We ran r²SCAN ΔSCF on r²SCAN+rVV10 geometries on a surface Hf atom (bonded to 6 O, and to N of the adsorbate; 1.8 Å below the adsorbate-free surface's top heavy atom; one of 2 alike) beside the adsorbed product of the step O-Zr(NMe2)3* + H2O → O-Zr(NMe2)2(OH)* + HNMe2 (earlier: Zr(NMe2)4 binds at O-H and loses NMe2 as HNMe2) on hydroxylated ($\bar{1}$11) surface of monoclinic HfO$_2$ with 2.3 terminal and 2.3 bridging OH groups per nm² (adsorbate coverage of 0.76 per nm²) (remark: its lab check passed, but had no case like this; the product may have lower forms; less sure for a transition metal in a compound) and found that its Hf 4f7/2 CLS relative to the substrate component is 0.01 eV, its initial-state Hf 4f7/2 chemical shift referenced to the substrate signal is 0.01 eV and its core-hole screening contribution to the Hf 4f7/2 BE shift relative to the substrate signal is 0.00 eV.